{"formula": "GeSiO₄", "sg": "Fmmm", "case": "at 4 GPa", "xc": "DFT-PBEsol", "volume [Å³/atom]": 18.8}